Compound & Space group & Theory & Volume [Å³ per atom] \\
\hline
YScSe3 & C2 & r2SCAN+rVV10 & 25.9 \\
Co2HfGa & Fm-3m & r2SCAN & 13.6 \\
Cs3Cd2Br3Cl4 & Immm & r2SCAN+rVV10 & 33.2 \\
NbVNi2 & P4/mmm & r2SCAN & 12.9 \\
BaBi3Fe3TiO12 & R3 & r2SCAN+U & 12.7 \\
Na3Y2ScSe6 & C2/m & r2SCAN+rVV10 & 24.3 \\
YMgIn & P-62m & r2SCAN & 25.4 \\
HfTaAg & P4/nmm & r2SCAN & 18.8 \\